Q: What does scalar-relativistic MP2 give for a neutral Y atom interacting with a neutral Xe atom in vacuum (pair energy minus the sum of the isolated-atom energies, lowest state found) (remark: not checked against measurements)?
A: The potential energy of interaction with the atoms 2.8 Å apart is 0.711 eV, the potential energy of interaction with the atoms 3 Å apart is 0.402 eV, the potential energy of interaction with the atoms 3.25 Å apart is 0.211 eV, the potential energy of interaction with the atoms 3.5 Å apart is 0.112 eV and the potential energy of interaction with the atoms 3.75 Å apart is 0.053 eV.

Task: estimate the scalar-relativistic LDA result for a neutral Si atom interacting with a neutral Ta atom in vacuum (pair energy minus the sum of the isolated-atom energies, lowest state found) (remark: not checked against measurements; lacks spin-orbit coupling, which matters here).
Answer: potential energy of interaction with the atoms 1.5 Å apart 9.724 eV, potential energy of interaction with the atoms 1.6 Å apart 4.519 eV, potential energy of interaction with the atoms 1.8 Å apart -1.319 eV, potential energy of interaction with the atoms 2 Å apart -3.765 eV and potential energy of interaction with the atoms 2.2 Å apart -4.403 eV

Q: What does scalar-relativistic Hartree-Fock give for a neutral Co atom interacting with a neutral Tc atom in vacuum (pair energy minus the sum of the isolated-atom energies, lowest state found) (remark: not checked against measurements)?
A: The potential energy of interaction with the atoms 0.6 Å apart is 1006.5 eV, the potential energy of interaction with the atoms 0.7 Å apart is 539.9 eV, the potential energy of interaction with the atoms 0.8 Å apart is 303.5 eV, the potential energy of interaction with the atoms 0.9 Å apart is 178.8 eV, the potential energy of interaction with the atoms 1 Å apart is 109.4 eV and the potential energy of interaction with the atoms 1.1 Å apart is 68.26 eV.

Q: What does scalar-relativistic r2SCAN give for a neutral Al atom interacting with a neutral Cr atom in vacuum (pair energy minus the sum of the isolated-atom energies, lowest state found) (remark: not checked against measurements)?
A: The potential energy of interaction with the atoms 1.6 Å apart is 5.314 eV, the potential energy of interaction with the atoms 1.8 Å apart is 1.949 eV, the potential energy of interaction with the atoms 2 Å apart is 0.236 eV, the potential energy of interaction with the atoms 2.2 Å apart is -0.557 eV and the potential energy of interaction with the atoms 2.4 Å apart is -0.921 eV.